| formula | symmetry | functional | calculated direct gap E$_g$,dir [eV] |
|---|---|---|---|
| tetragonal Sn$_3$Ge$_3$Se$_5$Te | P4mm | BLYP | 0.517 |
| CF4 | Fdd2 | HSE06+D3 | 11.74 |